## MgPd2PtO6 [Cmmm], at 300 K
r2SCAN results
force from third-order IFCs as % of that from second-order IFCs at classical thermal displacements: 13
four-phonon scattering as a percentage of all scattering of heat-carrying phonons: 9
percentage of lattice thermal conductivity from wave-like tunnelling: 1

## RbGdO2 [R-3m], at 300 K
r2SCAN results
force from third-order IFCs as % of that from second-order IFCs at classical thermal displacements: 18
four-phonon scattering as a percentage of all scattering of heat-carrying phonons: 14
percentage of lattice thermal conductivity from wave-like tunnelling: 2

## SeSr3Te2 [Immm, No. 71], absolute temperature 300 K
r2SCAN+rVV10 results
force from third-order IFCs as % of that from second-order IFCs at classical thermal displacements: 18
four-phonon scattering as a percentage of all scattering of heat-carrying phonons: 15
percentage of lattice thermal conductivity from wave-like tunnelling: 2

## AlSiTe3 [P-31m], at 300 K
r2SCAN+rVV10 results
force from third-order IFCs as % of that from second-order IFCs at classical thermal displacements: 17
four-phonon scattering as a percentage of all scattering of heat-carrying phonons: 7
percentage of lattice thermal conductivity from wave-like tunnelling: 3

## As3Cd2PSn2 [C2, No. 5], absolute temperature 300 K
r2SCAN+rVV10 results
force from third-order IFCs as % of that from second-order IFCs at classical thermal displacements: 19
four-phonon scattering as a percentage of all scattering of heat-carrying phonons: 20
percentage of lattice thermal conductivity from wave-like tunnelling: 1

## VW3Se8 [P-6m2], at 300 K
r2SCAN+rVV10 results
force from third-order IFCs as % of that from second-order IFCs at classical thermal displacements: 13
four-phonon scattering as a percentage of all scattering of heat-carrying phonons: 2
percentage of lattice thermal conductivity from wave-like tunnelling: 0.00

## ClO3SeYb [Pnma, No. 62], absolute temperature 300 K
r2SCAN results
force from third-order IFCs as % of that from second-order IFCs at classical thermal displacements: 16
four-phonon scattering as a percentage of all scattering of heat-carrying phonons: 32
percentage of lattice thermal conductivity from wave-like tunnelling: 17

## perovskite sodium antimonate [Pnma, No. 62], absolute temperature 300 K
r2SCAN results
force from third-order IFCs as % of that from second-order IFCs at classical thermal displacements: 15
four-phonon scattering as a percentage of all scattering of heat-carrying phonons: 12
percentage of lattice thermal conductivity from wave-like tunnelling: 7

## InMgMnO4 [P4122, No. 91], absolute temperature 300 K
r2SCAN+U results
force from third-order IFCs as % of that from second-order IFCs at classical thermal displacements: 16
four-phonon scattering as a percentage of all scattering of heat-carrying phonons: 3
percentage of lattice thermal conductivity from wave-like tunnelling: 5

## O6Pt2Sr [P-31m, No. 162], absolute temperature 300 K
r2SCAN results
force from third-order IFCs as % of that from second-order IFCs at classical thermal displacements: 14
four-phonon scattering as a percentage of all scattering of heat-carrying phonons: 7
percentage of lattice thermal conductivity from wave-like tunnelling: 2

## SbS2 [C2/m], at 300 K
r2SCAN+rVV10 results
force from third-order IFCs as % of that from second-order IFCs at classical thermal displacements: 17
four-phonon scattering as a percentage of all scattering of heat-carrying phonons: 24
percentage of lattice thermal conductivity from wave-like tunnelling: 17

## Al2BaGeS6 [P1, No. 1], absolute temperature 300 K
r2SCAN results
force from third-order IFCs as % of that from second-order IFCs at classical thermal displacements: 16
four-phonon scattering as a percentage of all scattering of heat-carrying phonons: 13
percentage of lattice thermal conductivity from wave-like tunnelling: 14

## Ca3SbN [Pm-3m], at 300 K
r2SCAN results
force from third-order IFCs as % of that from second-order IFCs at classical thermal displacements: 14
four-phonon scattering as a percentage of all scattering of heat-carrying phonons: 12
percentage of lattice thermal conductivity from wave-like tunnelling: 5

## Cu2HfSSeTe [C2/m, No. 12], absolute temperature 300 K
r2SCAN results
force from third-order IFCs as % of that from second-order IFCs at classical thermal displacements: 21
four-phonon scattering as a percentage of all scattering of heat-carrying phonons: 9
percentage of lattice thermal conductivity from wave-like tunnelling: 4

## P3Zn [Pmmn, No. 59], absolute temperature 600 K
r2SCAN results
force from third-order IFCs as % of that from second-order IFCs at classical thermal displacements: 23
four-phonon scattering as a percentage of all scattering of heat-carrying phonons: 10
percentage of lattice thermal conductivity from wave-like tunnelling: 3

## NdPO4 [P21/c], at 300 K
r2SCAN results
force from third-order IFCs as % of that from second-order IFCs at classical thermal displacements: 13
four-phonon scattering as a percentage of all scattering of heat-carrying phonons: 7
percentage of lattice thermal conductivity from wave-like tunnelling: 8